DFT results

According to r2SCAN+rVV10, the reaction [CHO2]* + Ru(tmm)(CO)3 → [CHO2]Ru(tmm)(CO)2* + CO (Ru(tmm)(CO)3 = tricarbonyl(trimethylenemethane)ruthenium) at a full inhibitor layer of HCOOH (bound by HCOOH → CHO2* + ½ H2; 7.6 per nm²) on bare Ru(0001) (1.57 nm² cell) (remark: not checked against measurements) has a reaction energy from the separated reactants to the adsorbed products of 1.17 eV and a ΔE, separated reactants → separated products of 1.38 eV.